Computed values

| formula | space group | system | theory | result |
|---|---|---|---|---|
| cobalt monoboride | No. 63 | [010], [100] shear strain component = +1.12% | MACE-MPA-0 (machine-learned potential) | lowest Γ-point phonon frequency excluding acoustic modes (imaginary reported as negative) 195.2 cm⁻¹ |
| AgCuB2S4 | No. 82 | +1.2% (100) biaxial strain | HSE06 hybrid DFT | lowest Γ-point phonon frequency excluding acoustic modes (imaginary reported as negative) 65.45 cm⁻¹ |
| LaYInZn | F-43m | - | r2SCAN meta-GGA | lowest Γ-point phonon frequency excluding acoustic modes (imaginary reported as negative) 94.80 cm⁻¹ |
| calcium platinum nitride CaPtN | No. 131 | +1.5% (110) biaxial strain | DFT (PBEsol) | lowest Γ-point phonon frequency excluding acoustic modes (imaginary reported as negative) 58.80 cm⁻¹ |
| calcium lithium indium sulfide CaLi2InS4 | No. 121 | - | DFT (PBEsol) | lowest Γ-point phonon frequency excluding acoustic modes (imaginary reported as negative) 66.65 cm⁻¹ |
| manganese vanadium cobalt silicide MnVCo6Si4 | No. 12 | constrained to the MnVCo6Ga4 lattice | SevenNet-0 (machine-learned potential) | lowest Γ-point phonon frequency excluding acoustic modes (imaginary reported as negative) -25.48 cm⁻¹ |
| La-Co-Sn compound La3CoSn | No. 221 | +0.8% (111) biaxial strain | SevenNet-l3i5 (machine-learned potential) | lowest Γ-point phonon frequency excluding acoustic modes (imaginary reported as negative) 37.13 cm⁻¹ |
| NbPO5 | P4/nmm | -0.8% biaxial strain in the (100) plane | SevenNet-0+D3(BJ) (machine-learned potential) | lowest Γ-point phonon frequency excluding acoustic modes (imaginary reported as negative) -67.27 cm⁻¹ |
| Sb4Te4SeS | No. 10 | - | rVV10 | lowest Γ-point phonon frequency excluding acoustic modes (imaginary reported as negative) 40.46 cm⁻¹ |
| Fr6Se2IBr | No. 187 | - | DFT (PBEsol) | lowest Γ-point phonon frequency excluding acoustic modes (imaginary reported as negative) -32.29 cm⁻¹; ⟨ε∞⟩ 3.595; long-wavelength index of refraction (isotropic average) 1.896 |
| SiGe | P3m1 | - | GFN1-xTB (tight binding) | lowest Γ-point phonon frequency excluding acoustic modes (imaginary reported as negative) 48.59 cm⁻¹ |
| nickel copper telluride NiCuTe | No. 216 | at p = 5 GPa | DFT-LDA | lowest Γ-point phonon frequency excluding acoustic modes (imaginary reported as negative) 143.8 cm⁻¹ |
| Be3N2 | P63/mmc | - | r2SCAN meta-GGA | lowest Γ-point phonon frequency excluding acoustic modes (imaginary reported as negative) 248.4 cm⁻¹; ⟨ε∞⟩ 4.494; long-wavelength index of refraction (isotropic average) 2.120; ne − no 0.172 |
| Ca-La-Zn compound CaLa2Zn | No. 123 | -0.8% (100) biaxial strain | HSE06 hybrid DFT | lowest Γ-point phonon frequency excluding acoustic modes (imaginary reported as negative) 78.69 cm⁻¹ |
| sodium cesium niobium oxide Na2CsNbO4 | No. 121 | -3% (001) biaxial strain | DFT (PBEsol) | lowest Γ-point phonon frequency excluding acoustic modes (imaginary reported as negative) 87.95 cm⁻¹; ⟨ε∞⟩ 3.039; long-wavelength index of refraction (isotropic average) 1.743; ne − no 0.002 |
| ScZrAg4Ga2 | P-6m2 | - | DFT (PBEsol) | lowest Γ-point phonon frequency excluding acoustic modes (imaginary reported as negative) 46.52 cm⁻¹; e-ph resistivity at 300 K (I ∥ ab) 23.23 micro-ohm cm; phonon-limited resistivity along the c axis at 300 K 98.88 micro-ohm cm; electron-phonon coupling strength λ 0.316; electron MFP at 300 K 7.844 nm |
| silver magnesium mercury fluoride Ag2MgHgF6 | No. 146 | constrained to the Na2MgHgF6 lattice | r2SCAN meta-GGA | lowest Γ-point phonon frequency excluding acoustic modes (imaginary reported as negative) -54.51 cm⁻¹; ⟨ε∞⟩ 2.897; long-wavelength index of refraction (isotropic average) 1.702 |
| NaInSnF6 | P312 | +1% biaxial strain in the (0001) plane, other dimensions held | DFT (PBEsol) | lowest Γ-point phonon frequency excluding acoustic modes (imaginary reported as negative) 51.43 cm⁻¹ |
| Zr-In-Al compound Zr4InAl | No. 187 | - | DFT (PBEsol) | lowest Γ-point phonon frequency excluding acoustic modes (imaginary reported as negative) 76.40 cm⁻¹; e-ph resistivity at 300 K (I ∥ ab) 98.71 micro-ohm cm; phonon-limited resistivity along the c axis at 300 K 44.59 micro-ohm cm; electron-phonon coupling strength λ 0.765; electron MFP at 300 K 1.971 nm |
| In2Al5As5P2 | R3m | - | PET-MAD-S 1.6 (machine-learned potential) | lowest Γ-point phonon frequency excluding acoustic modes (imaginary reported as negative) 31.75 cm⁻¹; mean κ_lat (T = 300 K) 24.91 W/m-K; lattice thermal conductivity perpendicular to the c axis at 300 K 30.09 W/m-K; c-axis κ_lat at 300 K 14.53 W/m-K; direction-averaged lattice contribution to the thermal conductivity at 300 K with every element isotopically pure 24.93 W/m-K |
| Ge5SSeTe3 | Cm | -2% biaxial strain in the (001) plane | r2SCAN meta-GGA | lowest Γ-point phonon frequency excluding acoustic modes (imaginary reported as negative) 39.47 cm⁻¹ |
| WPdPt | Cmcm | +3.6% biaxial strain in the (100) plane | DFT (PBEsol) | lowest Γ-point phonon frequency excluding acoustic modes (imaginary reported as negative) 71.19 cm⁻¹ |
| GaSe | C2/m | - | rVV10 | lowest Γ-point phonon frequency excluding acoustic modes (imaginary reported as negative) 50.37 cm⁻¹ |
| Ti3Ir2NiAl3 | P-62m | +4.5% biaxial strain in the (0001) plane, other dimensions held | DFT (PBEsol) | lowest Γ-point phonon frequency excluding acoustic modes (imaginary reported as negative) 81.89 cm⁻¹ |